Computed values

Sr5Cd (P4/mmm) | DFT-PBEsol | density of states within about 0.2 eV of the Fermi level 1.186 states/eV per atom | shear modulus (Hill average) 8.12 GPa | Young's modulus (Hill average) 20.71 GPa | elastic constant C11 29.26 GPa | elastic constant C12 6.19 GPa | elastic constant C13 12.87 GPa
V2Au (C2/m), +0.5% biaxial strain in the (100) plane | hybrid DFT (HSE06) | density of states within about 0.2 eV of the Fermi level 0.622 states/eV per atom | energy relative to the unstrained cell 0.594 meV/atom | mean in-plane stress, positive in tension 1.337 GPa
VGe2 (P6222), +2% biaxial strain in the (0001) plane, other dimensions held | MGGAC (remark: doubtful: the average over energy may be far from the value at the Fermi level itself, and can even change the other way) | density of states within about 0.2 eV of the Fermi level 0.550 states/eV per atom
W6NiGa (Pm-3) | hybrid DFT (HSE06) | density of states within about 0.2 eV of the Fermi level 0.304 states/eV per atom
Ta7Ni (Pm-3) | r²SCAN+rVV10 | density of states within about 0.2 eV of the Fermi level 1.163 states/eV per atom
TaRhCo2 (P4/mmm), -2% biaxial strain in the (100) plane | DFT-PBEsol | density of states within about 0.2 eV of the Fermi level 0.867 states/eV per atom | mean Fermi velocity 3.068 10⁵ m/s | energy relative to the unstrained cell 14.23 meV/atom | mean in-plane stress, positive in tension -9.113 GPa
Ti3CrTe6 (R-3) | DFT-PBEsol | density of states within about 0.2 eV of the Fermi level 0.634 states/eV per atom | spin polarisation near the Fermi level -0.55 % | shear modulus (Hill average) 43.72 GPa | Young's modulus (Hill average) 103.3 GPa | elastic constant C11 107.8 GPa | elastic constant C12 28.39 GPa
Fe3As (Pm-3n) | HISS | density of states within about 0.2 eV of the Fermi level 0.106 states/eV per atom | spin polarisation near the Fermi level -60.99 % | largest spin moment on one atom 3.113 μB